Al3 Ti1 in I4/mmm, argon trapped by the aluminum vacancy, the lowest of the inequivalent Al sites, Ar next to 4 Ti and 8 Al by PBEsol on rescaled r2SCAN geometries (remark: not checked against measurements; the lowest interstitial has a host atom off its site, which may take a high barrier to reach; in the undisturbed crystal it would dissolve less, bind to vacancies much more strongly and perhaps move faster) → binding energy of interstitial Ar to the vacancy (positive if they attract, without zero-point energy) 4.81 eV, binding energy of interstitial Ar to the vacancy (positive if they attract, with zero-point energy from r2SCAN) 4.81 eV
IrSi in Pnma, Ar trapped at a vacancy of Si, Ar next to 6 Ir and 2 Si by PBEsol on rescaled r2SCAN geometries (remark: not checked against measurements; the small cell strains the interstitial, raising its energy) → binding energy of interstitial Ar to the vacancy (positive if they attract, without zero-point energy) 3.45 eV, binding energy of interstitial Ar to the vacancy (positive if they attract, with zero-point energy from r2SCAN) 3.45 eV
Si1 Ti1 in Pnma, argon trapped by the titanium vacancy, Ar next to 7 Si and 4 Ti by r²SCAN (remark: not checked against measurements; the small cell strains the interstitial, raising its energy) → binding energy of interstitial Ar to the vacancy (positive if they attract, without zero-point energy) 4.49 eV, binding energy of interstitial Ar to the vacancy (positive if they attract, with zero-point energy) 4.50 eV